Crystal; Space group; Method; Atomic volume [Å³/atom]
PbGe5; #156; DFT (PBEsol); 25.7